| formula | symmetry | case | theory | ionization potential [eV] |
|---|---|---|---|---|
| ordered AlP$_{0.75}$Sb$_{0.25}$ | R3m | (11$\bar{2}$0) slab, 9.9 Å thick film | r2SCAN meta-GGA | 5.16 |